DFT results

[r2SCAN+rVV10] Ag2MgSiTe4 in I-42m, at 300 K: 100 × F_cubic/F_harmonic at classical thermal displacements = 23, 100 × τ_4ph⁻¹/τ_total⁻¹ for heat-carrying modes = 28, percent of lattice heat conduction due to interband phonon tunneling = 10
[r2SCAN+rVV10] ε-InSe in P-6m2, at 300 K: 100 × F_cubic/F_harmonic at classical thermal displacements = 19, 100 × τ_4ph⁻¹/τ_total⁻¹ for heat-carrying modes = 15, percent of lattice heat conduction due to interband phonon tunneling = 1
[DFT-r2SCAN] KNaPrNbO5 in P4/nmm, no. 129, temp. 300 K: 100 × F_cubic/F_harmonic at classical thermal displacements = 16, 100 × τ_4ph⁻¹/τ_total⁻¹ for heat-carrying modes = 11, percent of lattice heat conduction due to interband phonon tunneling = 12
[r2SCAN+rVV10] CuHg2GaSe4 in I-42m, no. 121, temp. 300 K: 100 × F_cubic/F_harmonic at classical thermal displacements = 24, 100 × τ_4ph⁻¹/τ_total⁻¹ for heat-carrying modes = 32, percent of lattice heat conduction due to interband phonon tunneling = 11